formula; space group; functional; result; experimental value
Tc; Fm-3m; r2SCAN; "c44 179.3 GPa; intraband plasma frequency ω_p (isotropic average) 10.57 eV; ρ_0λ averaged over transport directions 3.547 10⁻¹⁶ Ω m²; Hill-averaged Poisson ratio 0.301; longitudinal acoustic velocity (polycrystalline average) 6.705 km s⁻¹; polycrystalline transverse sound velocity 3.577 km s⁻¹"; Tc (hcp, P63/mmc): Poisson's ratio = 0.309 (polycrystal, 298 K), longitudinal speed of sound = 6220 m/s, or 6.22 km/s (polycrystal, 298 K), transverse speed of sound = 3270 m/s (polycrystal, 298 K)
WHfC; P3m1; PBE; E_f -0.45 eV per atom; -